Simulation summary

| Formula | Symmetry | System | Theory | Remark | log₁₀ c$_v$ for 50% C trapping at 100 °C (c$_v$ in vacancies per host atom) | log₁₀ c$_v$ for 50% C trapping at 400 °C (c$_v$ in vacancies per host atom) | log₁₀ c$_v$ for 50% C trapping at 800 °C (c$_v$ in vacancies per host atom) |
|---|---|---|---|---|---|---|---|
| tetragonal WSi$_2$ | I4/mmm, tetragonal | V_Si–C complex | r2SCAN+rVV10 on rescaled r2SCAN geometries | not checked against measurements | -41.6 | -23.1 | -14.5 |